Computed values

Within DFT (r2SCAN), an H atom (neighbours Ga at 1.63 Å (which has 3 O), In at 2.22 Å (4 O), In at 2.31 Å (5 O); nearest O at 2.68 and 2.71 Å) at an O vacancy holding one H (charge +1; as H on metal; the missing O was bonded to 2 In and 2 Ga; nearest metals Ga at 1.9 Å, In at 2.1 Å, In at 2.3 Å, Ga at 2.5 Å and Ga at 3.7 Å) in amorphous In-Ga oxide (In:Ga = 1:2) (remark: such values missed their lab check, which had only other elements; a learned potential made the glass; the structure isn't a minimum in HSE06) is found to have a ²H quadrupole coupling C_Q (eQV_zz/h) of 0.063 MHz and a quadrupolar asymmetry of 0.33.
Within RPBE on r²SCAN geometries, Fe migration by the vacancy mechanism in Os (space group P63/mmc) (on Os's site, paired with a vacancy of Os) is found to have a local magnetic moment on Fe in the transition state of 1.59 Bohr magnetons.
the Ir(acac)3* → Ir(CH₃C(O)CC(CH₃)O)(acac)2* + H* step on iridium (211) bearing 5.5 adsorbed NH per nm² (1.82 nm² cell, acac: acetylacetonate) was studied in optB88-vdW//rev-vdW-DF2 (remark: the same calculation in rev-vdW-DF2 missed its lab check on clean surfaces' barriers; the layer rearranges into a higher form than its reference, and a lower one may exist; the search may have missed a lower arrangement of the layer; any barrier to entering the layer is left out), where its TS energy vs. gas-phase reactant equals -0.48 eV.
Within PBE0-D3(BJ)/SMD//B3LYP-D4, the aqueous cleavage of the Sn-O bond of Sn(OH)3-OSn(OH)3 (a cluster model of SnO2) by water (6 further explicit waters, in pure water, hydrolysis) (remark: this method missed its lab check; a structure keeps a stray imaginary mode; includes the metal's uptake of water; the metal may hold too few waters; forms with a further bridge, which can be much lower, were left out) is found to have a ΔG of the reactant complex vs. separated reactants (25 °C) of -101.7 kJ mol⁻¹.
The recoil ejection of Si from the surface of α-cristobalite SiO2(101) with 4.9 F per nm², then modified (O replaced by 2 F: 0.6 per nm²) (kick along the outward normal to the Si atom and not to its ligands, which has 2 Si-O and 2 Si-F bonds to the surface or its ligands and lies 1.00 Å below the highest atom, 1.63 nm² cell at 0 K) was studied in r²SCAN molecular dynamics (remark: not checked against measurements), where its estimated outward kinetic energy Ek retained by SiF₂ after ejection by a recoil of 20.26 eV equals 1.87 eV.
Within DFT (PBEsol), anatase TiO2 with 1 Zn for Ti and 2 interstitial H in 16 formula units (lowest arrangement found, stress-free) (remark: the same calculation in r2SCAN+rVV10 missed its lab check; the rutile cell can't hold a distortion that may lower it; these methods wrongly put other TiO2 phases below rutile) is found to have a relative energy (rutile = 0) of -29.5 meV per formula unit.
Within optB88-vdW//rev-vdW-DF2, the reaction Ru(C6H6)(chd)* → Ru(C6H6)* + chd* on Ru(0001) precovered with 7.5 CO per nm² (1.59 nm² cell, chd: 1,3-cyclohexadiene) (remark: the same calculation in rev-vdW-DF2 missed its lab check on clean surfaces' barriers; the barrier may be too high, as the path starts above the reactants' lowest state; the path may rise further; only an estimate, as no saddle converged) is found to have a forward activation barrier from the adsorbed reactant of 2.16 eV.
the reaction SiF3CH3* → CH3* + SiF3* on Pt(111) was studied in harmonic transition-state theory on RPBE//rev-vdW-DF2, where its log₁₀(k_−1/s⁻¹), reverse step, per site with θ = 1 for each reacting adsorbate, T = 300 °C equals -6.7 and its log10 of the reactive sticking coefficient at 300 °C equals -20.7.
Within r²SCAN+rVV10//rev-vdW-DF2, SiHCl₃(ads) → SiHCl₂(ads) + Cl(ads) on C54 TiSi₂(111) (Si termination, CH₃CH(CH₃)O precoverage 4.4 nm⁻²) (A = 1.36 nm²) (remark: the same calculation in rev-vdW-DF2 missed its lab check on clean surfaces' barriers; the surface itself rearranges; the layer rearranges into a higher form than its reference, and a lower one may exist; an adsorbed state may be short-lived; the layer has a lower arrangement that the search missed; counts from the reactant's rearranged layer; the search may have missed a lower arrangement of the layer; the barrier may be too low, as DFT didn't follow the whole path; a lower path may have been missed) is found to have an ETS − E(separately adsorbed products) of 1.03 eV.
Within rev-vdW-DF2, CH2CHCH2 adsorbed on Si-terminated PtSi(011) (axes b < a < c) precovered with 15.8 Si per nm² (1.58 nm² cell) (remark: this method missed its lab check on clean surfaces; the surface itself rearranges; the search may have missed a lower arrangement of the layer) is found to have a formation energy with CH₄(g) and H₂(g) as reference states of 1.75 eV and a weakening of adsorption relative to the clean surface (positive if weaker) of 0.04 eV.
Within hybrid DFT (HSE06), a N(O)-Vac(Al) pair in θ-Al₂O₃ (charge +3, spin 1/2, on the Al site with 4 O at a mean 1.77 Å and the O site with 3 Al at a mean 1.83 Å, about Cs symmetry, nucleus: O with 3 Al at 1.76 to 1.86 Å, 2.99 Å from the atom with the most spin, mean of 2 alike) is found to have a ¹⁷O hyperfine coupling (Axx + Ayy + Azz)/3 of -3.93 MHz, a ¹⁷O dipolar hyperfine coupling T (A∥ = a_iso + 2T) of -1.38 MHz, a ¹⁷O CQ of 3.63 MHz, a η_EFG of 0.33, a Voronoi spin population of the atom of 0.006 electrons and a site-projected net spin of p character (PAW sphere) of 0.005 electrons.
Within PBEsol on HSE06 geometries, S on O's site next to Si on Hf's site in monoclinic HfO2 (space group P21/c) (charge -1, spin 1/2, on the O site with 4 Hf at a mean 2.20 Å, about C1 symmetry, nucleus: O with 3 Hf at 2.04 to 2.18 Å, 4.84 Å from the atom with the most spin) (remark: this charge is never the stable one) is found to have a ¹⁷O hyperfine coupling (Axx + Ayy + Azz)/3 of -9.40 MHz, a ¹⁷O dipolar hyperfine coupling T (A∥ = a_iso + 2T) of -2.68 MHz, a ¹⁷O CQ of 0.80 MHz and a Voronoi spin population of the atom of 0.029 electrons.
Within r²SCAN+rVV10, the reaction O-H* + O-SiH3* → (O)2SiH2* + H2 (later ligand exchange; following O-H* + SiH3(NiPr2) → O-SiH3* + HNiPr2; the grafted Si is bonded to one O of the surface) on Si(100)-(2×1), with one OH and one H on each dimer, and every OH on the same side of the row (1.18 nm² cell) (remark: its k-points omit Γ, so the gap may be too wide) is found to have a pre-reaction HOMO level of the slab relative to E_vac of -4.99 eV and an E_LUMO of the slab vs. vacuum (before the step) of -3.45 eV.
A gain peak (mostly the wag of CH2 bonded to C and three Mo) in the infrared difference spectrum (after less before, reacting groups only, field normal to the surface, 20 cm-1 line width) of the step ZnEt2 → ZnEt* + Et* on adsorbate-free Mo(110) (simulation cell of 1.1 nm²) was studied in r²SCAN+rVV10 (remark: not checked against measurements; the product may have lower forms), where its IR intensity gain per cell, expressed as a single line of equal peak height equals 1.5 km/mol.
O on C's site next to Sn on C's site in C (space group Fd-3m) (charge +1, spin 1/2, about Cs symmetry, nucleus: O with 2 C at 1.45 Å and 1 Sn at 1.88 Å, part of the defect, 2.09 Å from the atom with the most spin) was studied in hybrid DFT (HSE06), where its principal component of A(¹⁷O) with the smallest absolute value equals -203 MHz, its intermediate-magnitude principal value of the ¹⁷O hyperfine tensor equals -204 MHz, its ¹⁷O principal hyperfine coupling constant (largest in magnitude) equals -239 MHz and its core-polarisation term of the isotropic ¹⁷O HFCC equals 5.41 MHz.
Within r²SCAN+rVV10, wurtzite ZnO with Li on 16.7% of the cation sites and Ga on 16.7% of the cation sites (stress-free, one quasi-random Zn32Li8Ga8O48 cell, uniform polarization reversal through the layered hexagonal structure) is found to have a transition-state cell volume normalized per cation site of 21.85 Å3, a lattice parameter ratio c/a of the transition-state structure of 1.290 and a theoretical Eg (at the transition state) of 1.01 eV.